Simulation summary

Calculations on GeSi4C5 in I-4m2 (under uniaxial strain of -2.4% in the [110] direction) with PET-OMat-S+D3(BJ) (machine-learned potential) yield a total energy per atom referenced to zero strain of 5.646 meV per atom and a uniaxial tensile stress (negative in compression) of -7.062 GPa. Calculations on AlSi2O6 in C222 (-3% biaxial strain in the (001) plane, other dimensions held) with MACE-MPA-0 (machine-learned potential) yield a total energy per atom referenced to zero strain of 20.34 meV per atom and an avg. in-plane stress (+ = tension) of -7.320 GPa.